DFT results

| formula | space group | system | functional | remark | result |
|---|---|---|---|---|---|
| monoclinic (P21/c) Hf0.5Zr0.5O2 with Gd on 6.25% of the cation sites and compensating vacancies on 1.56% of the O sites | - | clamped to the polar phase's (111) plane at +3% biaxial strain, in its own lowest orientation, one quasi-random Hf15Zr15Gd2O63 cell | DFT (r2SCAN) | not checked against measurements | shortest edge of the pseudocubic cell 5.030 Å; middle edge of the pseudocubic cell 5.193 Å; longest edge of the pseudocubic cell 5.358 Å |
| AlN | P63mc | wurtzite structure, under a constant hydrostatic pressure of 4 GPa | DFT (r2SCAN) | - | lattice constant a 3.087 Å; lattice constant c 4.942 Å |
| SiCl2CH3* fragmentation step giving CH3* + SiCl2* on an Co(0001) slab | - | - | harmonic transition-state theory on optB88-vdW//rev-vdW-DF2 | the same calculation in rev-vdW-DF2 missed its lab check on barriers | log10 of the forward rate constant in s⁻¹ (200 °C) 3.3; log10 of the forward rate constant in s⁻¹ (300 °C) 4.8; log10 of the forward rate constant in s⁻¹ (400 °C) 5.9; log10 of the backward rate constant in s⁻¹ (300 °C, per site at unit coverages) 7.0 |
| ligand redistribution WOF4(g) + Al(CH3)3(g) → WO(CH3)F3(g) + Al(CH3)2F(g) | - | - | PW6B95-D3(BJ)//ωB97X-D3(BJ) | not checked against measurements | transition-state enthalpy at 298 K (relative to the separated reactants, singlet path, step 2 of 2) -48.6 kJ/mol |
| gallium(III) phosphide (GaP) | - | Si-on-Ga substitution (SiGa), q = +1, without phonon-carrier scattering | HSE06 (partly with r2SCAN force constants) + T-matrix and Boltzmann transport | the same calculation in r2SCAN missed its lab check on dopants that give free carriers; the defect's scattering is probably a little low | threshold defect concentration (lowering the lattice thermal conductivity at 300 K by 10%) 2e+19 cm⁻³; threshold defect concentration (lowering the lattice thermal conductivity at 300 K by 50%) 2.6e+20 cm⁻³ |
| cubic tantalum monocarbide (TaC) | Fm-3m | interstitial Ni atom (Ni_i) | DFT (r2SCAN) | not checked against measurements | solution energy (against bulk Ni) 4.57 eV |
| wurtzite GaN alloyed with Lu at 8.33% of the cation sites | - | (0001) epitaxial film, 0% biaxial strain, alloy modeled by one Ga44Lu4N48 SQS | r2SCAN+rVV10 | not checked against measurements | lattice constant a 3.221 Å; lattice constant c 5.204 Å |
| (111)-stacked superlattice of perovskite-structured SrTiO3 and CaTiO3 | - | period of 1 + 3 cation planes, relaxed to zero stress, space group P21, axes apc ≤ bpc ≤ cpc | DFT-PBEsol | the same calculation in PBEsol on the r2SCAN+rVV10 structure missed its lab check | optical permittivity along a 6.28; optical permittivity along b 6.22; optical permittivity along c 6.22 |
| cubic indium sesquioxide | - | N-on-O substitution (NO), charge +3, spin 1, about C1 symmetry, nucleus: In with 5 O at 2.09 to 2.19 Å, 2.62 Å from the atom with the most spin | hybrid DFT (HSE06) | - | quadrupole coupling eQVzz/h of ¹¹⁵In 295 MHz; field-gradient asymmetry η 0.09; net spin on the atom (in its Voronoi cell) 0.011 electrons; net s spin on the atom (in its PAW sphere) -0.003 electrons; net p spin on the atom (in its PAW sphere) 0.002 electrons; net d spin on the atom (in its PAW sphere) 0.007 electrons |
| ion-pair production in the gas phase (e + GeH3Cl → GeH2Cl⁺ + H⁻ + e) | - | - | CCSD(T)//ωB97X-D3(BJ) | not checked against measurements | thermochemical threshold energy at 0 K 10.80 eV |
| suspended 6-cation-layer-thick membrane cut parallel to the (101) plane of polar orthorhombic HfO2 (Pmn2_1) | - | indexed on a 3.4 × 5.1 × 3.8 Å cell, with 1 × (OH⁻ added on the positive face and H⁺ added on the negative face) per 26 Å² cell, faces named by its polarization as cut | HSE06 on r2SCAN+rVV10 geometries | not checked against measurements; the film left that phase as it relaxed, and what it became depends on the search | excess energy per surface area (mean of both faces, relative to the crystal and free H2O at 0 K) 1.260 J/m²; energy relative to the bulk monoclinic (P21/c) phase and free H2O at 0 K 478.1 meV per cation |
| gas-phase reaction Fe(CO)4(NH3) → Fe(CO)4 + NH3 | - | - | PBE0-D3(BJ) | - | Fe-N distance to the leaving ligand in the reactant 2.068 Å; total Wiberg-Mayer bond order to the leaving ligand 0.33; relaxed force constant of the bond that breaks 137 N/m; Bader charge on the leaving ligand in the reactant 0.17 e; electronic dissociation energy to unrelaxed fragments 184 kJ/mol |
| homogeneous gas reaction in which Ir(CH2CHCH2)(CO)2 oxidatively adds Si2H6 to afford Ir(CH2CHCH2)(SiH3)2(CO)2 | - | - | ωB97M-V//ωB97X-D3(BJ) | this method missed its lab check on activation energies | activation enthalpy at 298 K (from separated reactants, singlet path) 23.8 kJ/mol |
| gas-phase dissociative ionization e⁻ + Si(allyl)F3 → SiF3 + allyl⁺ + 2 e⁻ | - | - | PBE0-D3(BJ)//ωB97X-D3(BJ) | not checked against measurements | thermochemical threshold energy at 0 K 11.61 eV |
| PH on Si-terminated RhSi(011) (MnP prototype, axes b < a < c) | - | - | rev-vdW-DF2 | - | net Bader charge on the adsorbate -0.33 e; work function change on adsorption (one adsorbate per 1.58 nm²) -0.02 eV; highest harmonic wavenumber of the adsorbate 2219 cm-1 |
| amorphous In-Ga-Zn-O (In:Ga:Zn = 2:1:2) | - | 12 O atoms (those within 4 Å of the defect) at an O vacancy (charge 0; the missing O was bonded to 2 In, 1 Ga and 1 Zn; nearest metals Zn at 1.5 Å, In at 1.9 Å, Ga at 2.5 Å, In at 2.6 Å and Zn at 3.1 Å) | DFT (r2SCAN) | not checked against measurements; a learned potential made the glass | mean initial-state O 1s binding-energy shift (relative to the same atoms without the defect) 0.03 eV |
| short-circuited metal-ferroelectric-metal capacitor of P4mm PbTiO3(001) with SrO-terminated SrRuO3(001) as the metal | - | 17-cation-layer film, TiO2 termination, biaxial epitaxial strain of -2%, SrRuO3 (cubic perovskite) strained to the film lattice, abrupt monodomain model | HSE06 band edges on the r2SCAN+rVV10 line-up | this method missed its lab check; sensitive to spin; carriers spilled into the film in r2SCAN+rVV10, so barriers and fields reflect a pinned band edge, not the interface | electron barrier (interface that the polarization points away from) 2.35 eV; electron barrier (interface that the polarization points toward) 0.01 eV; hole barrier (interface that the polarization points away from) 0.53 eV; hole barrier (interface that the polarization points toward) 2.87 eV |
| N-Si2 dangling bond near the polar Al0.25Ga0.75N/Si3N4 interfaces | - | 2.4 Å into the amorphous Si3N4 from interface 2, the N face, (000-1), of Al0.25Ga0.75N against Si3N4, total charge 0, reaction: N• + H2 → N-H + H | DFT (r2SCAN) | one path at one site in one model; an end point may not be fully relaxed; the end differs between HSE06 and r2SCAN; only H's modes are counted; not checked against measurements | zero-point correction to the forward barrier (with hydrogen) -0.139 eV; zero-point correction to the forward barrier (with deuterium) -0.099 eV; zero-point correction to the reverse barrier (with hydrogen) -0.146 eV; zero-point correction to the reverse barrier (with deuterium) -0.103 eV; zero-point correction to the reaction energy (with hydrogen) 0.006 eV; zero-point correction to the reaction energy (with deuterium) 0.004 eV |
| H-covered Si0.5Ge0.5(001)-2×1, strained to the lattice of Si (−2.0%) | - | reaction H* + H* → H2(g) (recombinative desorption) at the two atoms of one dimer (Si-H and Ge-H), 2.36 nm² cell | transition-state theory on HSE06-D3(BJ)//r2SCAN+rVV10 | r2SCAN+rVV10 missed its lab check on barriers; a higher saddle may lie on the way; one random arrangement of the alloy; other bonds change too; the surface rearranged as it relaxed | log10 of the rate constant of crossing the barrier in s⁻¹ (400 °C) -2.7; log10 of the rate constant of crossing the barrier in s⁻¹ (600 °C) 1.0; log10 of the rate constant of crossing the barrier in s⁻¹ (800 °C) 3.4; log10 of the rate constant of crossing the barrier in s⁻¹ (1000 °C) 5.0 |
| wurtzite ZnO alloyed with Be at 41.7% of the cation sites | - | fully relaxed, single Zn28Be20O48 SQS | DFT-PBEsol | the same calculation in r2SCAN+rVV10 missed its lab check | optical permittivity perpendicular to c 3.98; optical permittivity along c 4.09 |
| OH-terminated α-Al2O3(0001) with a bridging-OH coverage of 15.3 per nm² | - | reaction O-H* + (O)2Hf(NEtMe)2* → (O)3Hf(NEtMe)* + HNEtMe (later ligand exchange; following O-H* + Hf(NEtMe)4 → O-Hf(NEtMe)3* + HNEtMe and then O-H* + O-Hf(NEtMe)3* → (O)2Hf(NEtMe)2* + HNEtMe; the grafted Hf is bonded to two O and one OH of the surface), 1.37 nm² slab cell | r2SCAN+rVV10 | not checked against measurements | reaction energy (to the separated products) 0.10 eV; reaction energy (to the adsorbed products, before desorption) -0.91 eV; desorption energy of the gaseous product 1.00 eV |
| rutile-structured TiO2 | - | I-4 phase, (001) film under 50% of the coherent epitaxial strain for MoO2 | DFT (LDA) | not checked against measurements | strain energy relative to the stress-free cell 56.1 meV per formula unit; mean in-plane stress (positive if tensile) 9.1 GPa; imposed biaxial strain (positive if tensile) 2.89 % |
| amorphous In-Ga-Zn-O (In:Ga:Zn = 4:2:3) | - | 13 O atoms (those within 4 Å of the defect) at an O vacancy holding one H (charge +1; as H on metal; the missing O was bonded to 1 In, 1 Ga and 1 Zn; nearest metals Ga at 1.9 Å, Zn at 2.3 Å, In at 2.6 Å, Zn at 3.0 Å and In at 3.5 Å) | DFT (r2SCAN) | not checked against measurements; a learned potential made the glass; without the cell's charged background, about 0.2 eV higher per unit of positive charge | mean initial-state O 1s binding-energy shift (relative to the same atoms without the defect) 0.11 eV |
| polar orthorhombic (Pca21) HfO2 with Ca on 3.12% of the cation sites, compensating vacancies on 1.56% of the O sites and uncompensated vacancies on 1.56% of the O sites | - | stress-free, one quasi-random Hf31CaO62 cell, uniform polarization reversal with oxygen crossing the cation planes, through Pbcm | HSE06 on r2SCAN+rVV10 geometries | not checked against measurements | switching barrier 194.2 meV per formula unit |